Task: estimate the r²SCAN+rVV10 result for a surface Ru atom (bonded to 9 Ru, and to Cl of the adsorbate; level with the adsorbate-free surface's top heavy atom; one of 6 alike) beside intact adsorbed TiCl4 on clean Ru(0001) (θ = 0.99 nm⁻²).
Answer: shortest bond length Ru-Ru 2.57 Å, longest bond length Ru-Ru 2.73 Å and bond length Ru-Cl (to the adsorbate) 2.58 Å